Calculated properties

formula  symmetry  system  theory  remark  result
C1 S1 Tl2 V1  No. 187  -  r2SCAN  -  DOS within ~0.2 eV of EF 0.120 states/eV per atom; degree of spin polarisation around EF 32.69 %; maximum spin magnetic moment on a single atom 1.376 Bohr magnetons
rocksalt ZrC  No. 225  (110) plane strained biaxially by +2.4%, remaining dimensions unchanged  PBEsol  -  DOS within ~0.2 eV of EF 0.157 states/eV per atom; mean magnitude of the group velocity on the Fermi surface 5.394 10⁵ m/s; strain-induced change in total energy 24.91 meV/atom; mean in-plane normal stress in the tension-positive convention 12.55 GPa
S1 Se1 Zn2  No. 123  -  PBE  -  DOS within ~0.2 eV of EF 0.204 states/eV per atom
Co2 Fe3 Pt7  No. 115  -  PBE  -  DOS within ~0.4 eV of EF 0.811 states/eV per atom; degree of spin polarisation around EF -34.24 %; maximum spin magnetic moment on a single atom 3.079 Bohr magnetons
K2CO3  P63/mmc  -1.5% uniaxial strain along [0001]  HSE06@PBE  -  calculated smallest direct gap 5.144 eV
MgCdNF  P3m1  at 3 GPa  MACE-MPA-0 (machine-learned potential)  without LO-TO splitting  highest Γ-point phonon frequency 549 cm-1
Co1 Cu1 Sn2  No. 164  (11-20) plane strained biaxially by -1.5%, remaining dimensions unchanged  r2SCAN  -  DOS within ~0.2 eV of EF 0.575 states/eV per atom; mean magnitude of the group velocity on the Fermi surface 5.980 10⁵ m/s; strain-induced change in total energy 6.716 meV/atom; mean in-plane normal stress in the tension-positive convention -4.008 GPa
Br1 Cl1 Na2  No. 166  at the lattice parameters of Ag2ClBr  SevenNet-0 (machine-learned potential)  -  Hill-averaged shear modulus GH 14.38 GPa; Young's modulus (Voigt–Reuss–Hill average) 37.12 GPa; elastic constant C11 47.28 GPa; elastic constant C12 18.50 GPa; elastic constant C13 22.45 GPa; elastic constant C33 44.54 GPa
Cd2 O6 Si1 Sn1  No. 146  at the lattice parameters of Mg2SnSiO6  PBEsol  -  calculated smallest direct gap 2.614 eV
Fe2 Ni1 O6 Sr3  No. 123  -  PBE  -  average volume per atom 13.6 Å3/atom
Ge1 Se4 Sn1  No. 82  ε_biax = +1.5% in the (001) plane  MS2  -  electron band mass 0.31 m₀
wurtzite GaSb  -  ε_biax = -0.5% in the (0001) plane  PET-OMAD-S+D3(BJ) (machine-learned potential)  -  frequency of the lowest Γ-point optical mode (negative values denote imaginary frequencies) 36.17 cm-1